Calculated properties

Within r2SCAN, an O atom (bonded to 1 In, 1 Ga and 1 Zn at 1.84 to 2.04 Å) in low-density amorphous structure of InGaZnO4 at 5.53 grams per cubic centimetre (defect-free, melt-quenched sample 8) (remark: such values missed their lab check; a learned potential made the glass) is found to have a ¹⁷O NMR quadrupolar coupling parameter C_Q of 5.52 MHz and an electric field gradient asymmetry parameter of 0.54.